Formula & Space group & Case & Method & Remark & Result \\
\hline
zinc-blende GaAs & F-43m & Ag on Ga's site, charge -2, no free-carrier scattering, 1e20 defects/cm³ & r2SCAN + T-matrix and Boltzmann transport & this method missed its lab check on dopants that give free carriers; the defect's scattering is probably a little low & κL (300 K, boundary MFP 20 nm) 5.38 W m-1 K-1; κL (300 K, boundary MFP 100 nm) 10.2 W m-1 K-1; κL (300 K, boundary MFP 1000 nm) 16.9 W m-1 K-1 \\
hydrogenated a-SiCN containing 39 atom % H (Si36N22C28H54 supercell) & - & reaction Si-C + HBr → Si-Br + H-C of one molecule with one Si-C bond, reaction at Si having 1 Si–N and 3 Si–C bonds, cleaving a representative 1.91 Å bond to C that is 4-fold coordinated by Si at 99°, 102° and 108° to the cleaved bond & r2SCAN+rVV10 & the glass is a bond-switching model; the molecule splits at another bond first & ZPE(products) − ZPE(free reactant molecule) − ZPE(empty glass) 0.14 eV \\
one Cl atom replacing one O atom in amorphous Ga-Zn oxide (Ga:Zn atomic ratio 1:1) & - & oxygen site, original nearest neighbors: Ga 1.79 Å, Zn 1.90 Å, Zn 1.95 Å & HISS & a learned potential made the glass; not checked against measurements; one site in one model; the ion has left its site, so it's more like an interstitial near a neutral vacancy & (+/−) transition level below the conduction band 0.58 eV \\
amorphous HfO2 with 6.7 OH per 100 Å² of surface & - & reaction Hf(NEtMe)4 → HfC12H32N4(H)* (in which the surface's O-H bond parts, with what it took from the surface in brackets; Hf(NEtMe)4 = tetrakis(ethylmethylamido)hafnium) at a full inhibitor layer of acetylacetone (enol) (bound by Hacac + OH* → C5H7O2* + H2O; 3.3 per nm²), simulation cell cross-section 1.19 nm² & optB88-vdW//r2SCAN+rVV10 & not checked against measurements; a product has no bond to the surface, and might desorb; one patch of a glass that a learned potential made & ΔE, separated reactants → adsorbed products 0.19 eV \\
the gas-phase addition MoO2Cl2 + NH3 → Mo(NH2O)(OH)Cl2 & - & - & ωB97X-D3(BJ) & - & partial charge on the product's molybdenum atom (Hirshfeld scheme) 0.68 e; partial charge on the product's nitrogen atom (Hirshfeld scheme) -0.10 e \\
β-Si3N4 & - & O interstitial, zero net charge & hybrid DFT (HSE06) & - & smallest eigenvalue of the on-site force-constant matrix of O 5.8 eV/Å²; intermediate principal on-site spring constant k_mid of oxygen 14.2 eV/Å²; largest eigenvalue of the on-site force-constant matrix of O 28.0 eV/Å² \\
the gas-phase reaction Sr(C5Me5)2 → Sr(C5Me5) + C5Me5 & - & - & ωB97M-V//PBE0-D3(BJ) & not checked against measurements & bond-breaking enthalpy at 298 K 333.1 kJ mol⁻¹; reaction Gibbs energy, ΔrG, at T = 298 K and p = 1 bar 276 kJ mol⁻¹; reaction Gibbs energy, ΔrG, at T = 500 K and p = 1 bar 234 kJ mol⁻¹; reaction Gibbs energy, ΔrG, at T = 700 K and p = 1 bar 193 kJ mol⁻¹ \\
splitting of adsorbed CN into adsorbed carbon and nitrogen atoms on the rhodium (111) surface already carrying 4.0 carbon atoms per square nanometer & - & cell cross-section 1.01 nm^2 & RPBE//rev-vdW-DF2 & not checked against measurements; the layer rearranges into a higher form than its reference, and a lower one may exist & reaction energy for separately adsorbed reactants and products 0.33 eV \\
OsHfSi & P-62m & crystal structure from r2SCAN & DFT (r2SCAN) & - & a-axis ρ₀λ figure of merit in the constant-mean-free-path approximation 33.8 ×10⁻¹⁶ Ω m²; (ρ₀λ)_c, constant mean free path 6.88 ×10⁻¹⁶ Ω m²; ρλ product (constant mean free path, from the direction-averaged conductivity) 14.7 ×10⁻¹⁶ Ω m² \\
c-BN & - & complex of a H interstitial and a missing B atom, lowest formation energy configuration for each q & hybrid DFT (HSE06) & it may have changed its form; not checked against measurements & thermodynamic transition level -1/-2 above the valence band edge for -2% biaxial strain on (001), in the most stable defect orientation 2.577 eV \\
M-phase (P21/c) Hf0.5Zr0.5O2 (-111) film with 5 layers of metal ions and vacuum on both sides & - & alternating Hf and Zr planes, 4 H2O adsorbed per 44 Å² cell on each surface & r2SCAN on r2SCAN+rVV10 geometries & not checked against measurements & energy with respect to the bulk monoclinic (P21/c) phase and isolated H2O at 0 K -116.4 meV per cation \\
clean (0001) facet of Ru & - & reaction [C5H5N]* + Ru(PhEt)(Et-chd) → [C5H5N]Ru(PhEt)* + Et-chd (Ru(PhEt)(Et-chd) = (1-ethyl-1,4-cyclohexadiene)(ethylbenzene)ruthenium) at a full inhibitor layer of pyridine (bound by pyridine → pyridine*; 2.5 per nm²), less one molecule per cell,, simulation cell cross-section 1.57 nm² & rev-vdW-DF2//r2SCAN+rVV10 & not checked against measurements; from a constrained structure, not a true saddle; its electronic state is in doubt & ETS relative to the separated reactants 0.87 eV; activation barrier from the adsorbed state 2.21 eV \\
germanium-doped wurtzite Al0.75Sc0.25N (18.8% of the cation sites) with 6.25% compensating cation vacancies & - & cell relaxed to zero stress, single Al24Sc12Ge9N48 SQS, all units switched together via the layered hexagonal phase & DFT (r2SCAN) & not checked against measurements & polarization switching barrier 170.9 meV per formula unit; energy of the switched state referenced to the as-built state, dopants staying on the same sites 9.6 meV per formula unit; Ps = ΔP/2 along the c axis 109.8 μC/cm2 \\
alpha-GaN & - & P interstitial, using elemental reference phases for the atomic chemical potentials & hybrid DFT (HSE06) & a lower state may be missing; not checked against measurements & defect formation energy E^f for a mid-gap Fermi level 6.56 eV; thermodynamically stable charge state at EF = E_VBM + Eg/2 1 e; formation energy at the VBM for charge state +3 1.77 eV; formation energy at the VBM for charge state +1 4.96 eV; formation energy at the VBM for charge state 0 6.75 eV; formation energy at the VBM for charge state -1 9.57 eV \\
beta-Ga2O3 & C2/m & N substitutional on O, threefold-coordinated O site with two tetrahedral Ga neighbors, neutral charge state with 1 unpaired electron & hybrid DFT (HSE06) & - & nearest-neighbor N–Ga distance (2 Ga atoms) 1.88 Å; N–Ga bond-stretching force constant (2 nearest Ga neighbours) 13.4 eV/Å²; N–Ga distance (3rd nearest Ga atom) 1.96 Å; k_stretch(N–Ga) for the 3rd nearest Ga 8.4 eV/Å² \\
wurtzite ZnO with 4.17% Li and 4.17% B on the cation sublattice & - & 0 GPa, Zn44Li2B2O48 quasirandom supercell, single configuration, one polar domain & DFT (PBEsol) & not checked against measurements & piezoelectric coefficient e33 1.19 C/m2; piezoelectric coefficient e31 -0.61 C/m2; piezoelectric coefficient e15 -0.48 C/m2; piezoelectric stress constant e31,f of a clamped thin film -1.18 C/m2 \\
bare Co(0001) & - & surface Co atom (bonded to 9 Co, and to Cl of the adsorbate; 0.1 Å above the adsorbate-free surface's top heavy atom; one of 6 alike) beside reacted MoCl5 (split into Cl4Mo (on Co) and Cl (on Co)), coverage 1.19 per nm² & r2SCAN ΔSCF on r2SCAN+rVV10 geometries & its lab check passed, but had no case like this; other products may be lower; about the mean of a spin-split line & Co 2p3/2 chemical shift referenced to the substrate's own Co 2p3/2 line -0.20 eV; initial-state contribution to the Co 2p3/2 core-level shift relative to the substrate peak -0.18 eV; Co 2p3/2 XPS shift due to final-state effects, measured from the substrate's own peak -0.02 eV \\
amorphous SiO2 with 4.1 OH per 100 Å² of surface & - & reaction O-H* + Ru(C6H6)(chd) → O-Ru(C6H6)(chd·H)* (Ru(C6H6)(chd) = (benzene)(1,3-cyclohexadiene)ruthenium) at a full inhibitor layer of acetic acid (bound by AcOH + OH* → C2H3O2* + H2O; 3.4 per nm²), less one molecule per cell,, simulation cell cross-section 1.45 nm² & rev-vdW-DF2//r2SCAN+rVV10 & not checked against measurements; a spectator ligand has slipped on or left its metal; one patch of a glass that a learned potential made; the slab has a lower form & ΔE, separated reactants → adsorbed products 0.44 eV \\
gas-phase dissociative electron attachment e⁻ + TaCl4(OSiMe3) → TaCl4 + OSiMe3⁻ & - & - & r2SCAN-D4//ωB97X-D3(BJ) & not checked against measurements & 0 K thermochemical threshold energy 2.08 eV \\
hexafluoroacetylacetone (enol) adsorbed on TiN(111), with a full layer of NH in the places of the next N & - & associative (non-dissociative) adsorption at 1.08 nm⁻² & rev-vdW-DF2 & an idealized termination; a bond of the surface opens & shortest bond from adsorbate O to surface Ti 1.92 Å \\
heavily doped InP (F-43m) with 3.7% substitution of In by Mg ([Mg] = 7.3×10²⁰ cm⁻³) & - & neutral dopants in a periodic supercell, lattice constants fixed at the undoped r2SCAN+rVV10 values, without SOC & HSE06 on r2SCAN geometries & this method missed its lab check & computed energy gap change of the dopant-free host with an equal number of holes in a homogeneous neutralizing background -0.012 eV; increase in the absorption threshold energy on adding the same number of holes to the undoped host in jellium 0.377 eV; optical effective mass of the undoped host with the same number of holes in a jellium background 0.496 m₀; ħω_p (unscreened, undoped host with jellium background, equal hole density) 1.42 eV \\
gaseous YCl3(OH2) & - & name: aquatrichloroyttrium & ωB97X-D3(BJ) & - & minimum Y–Cl distance between central atom and ligand 2.447 Å; largest Y–Cl separation between centre and ligand 2.460 Å; distance between the yttrium and oxygen atoms 2.347 Å; smallest Cl–Y–Cl valence angle 118 °; largest chlorine–yttrium–chlorine bond angle 120 °; smallest angle subtended at yttrium by its chlorine and oxygen neighbours 89 ° \\
interstitial H in a stack of amorphous ZrO2 sandwiched between TiN(001) electrodes & - & 8.4 Å from the electrode's outer plane at interface 1, in the amorphous ZrO2, 8.6×10¹³ per cm² & hybrid DFT (HSE06) & one site in one model; includes a wider rearrangement of the stack; far spins add noise; only one void was searched; not checked against measurements & ΔEf at the gate-electrode Fermi level, H2 molecules as reference -0.58 eV \\
wurtzite Al0.67Sc0.33N with Ca on 8.33% of the cation sites and Hf on 8.33% of the cation sites & - & stress-free, one quasi-random Al24Sc16Hf4Ca4N48 cell, single domain & DFT (PBEsol) & not checked against measurements; functionals disagree widely & piezoelectric coefficient e33 3.76 C/m2 \\
GeAsSe & Pnna & Si interstitial & hybrid DFT (HSE06) & a charge may not be stable; a lower state may be missing; this method missed its lab check & (4+/2+) transition level above the valence band 0.11 eV; (4+/2+) transition level below the conduction band 2.20 eV \\
the gas-phase dissociative electron attachment e⁻ + PS → P + S⁻ & - & - & CCSD(T)//ωB97X-D3(BJ) & not checked against measurements & 0 K thermochemical threshold energy 2.31 eV \\
diamond cubic Si & Fd-3m & Zn on Si's site next to a vacancy of Si, charge -1, spin 1/2, about Cs symmetry, nucleus: Si with 3 Si at 2.35 to 2.39 Å and 1 Zn at 2.73 Å, 5.51 Å from the atom with the most spin & DD-PBE0 on HSE06 geometries & the isotropic part lacks core polarization & isotropic HFCC of ²⁹Si -215 MHz; anisotropic HF interaction constant b for ²⁹Si (defined by A∥ = a + 2b) -18.2 MHz \\
gas-phase DEA reaction NiOBr + e⁻ → NiBr⁻ + O & - & - & ωB97M-V//ωB97X-D3(BJ) & not checked against measurements; a ground state's spin is unsure & 0 K thermochemical threshold energy 1.77 eV \\
CdS & P63mc & (0001) intrinsic stacking fault with ...ABABCBCB... stacking, with a periodicity of 51 Å & DFT (r2SCAN) & not checked against measurements & computed narrowing of the energy gap Eg 0.010 eV; valence-band offset relative to the perfect crystal (positive when the edge is higher) 0.002 eV; ΔEc relative to the perfect crystal (positive = higher in energy) -0.007 eV \\
the gas-phase dissociative ionization e⁻ + GeF4(NH3) → GeF4⁺ + NH3 + 2 e⁻ & - & - & PBE0-D3(BJ)//ωB97X-D3(BJ) & not checked against measurements & 0 K thermochemical threshold energy 15.25 eV \\
amorphous In-Zn oxide (In:Zn = 1:1) & - & In atom (bonded to 6 O; 3.64 Å from the defect) at interstitial H (charge -1; as a hydroxyl; nearest metals Zn at 2.0 Å, In at 2.4 Å, In at 2.7 Å, In at 2.7 Å and In at 3.0 Å) & DFT (r2SCAN) & not checked against measurements; a learned potential made the glass; metals trap two of the electrons, and in HSE06 such forms are almost never as stable as charge +1; without the cell's charged background, about 0.2 eV higher per unit of positive charge; with the core hole its sign may differ & In 1s binding energy shift in the initial-state approximation, relative to the In mean in the pristine film 0.07 eV; initial-state contribution to the In 1s binding energy shift, referenced to the same atom with no defect present 0.02 eV \\
zincblende GaSb & - & Na substitutional on Ga & hybrid DFT (HSE06) & this charge state isn't settled & closest sodium–antimony distance, charge state 0 2.91 Å; displacement of Na from the lattice site in charge state 0 1.24 Å; closest sodium–gallium distance, charge state -2 2.88 Å; displacement of Na from the lattice site in charge state -2 2.32 Å \\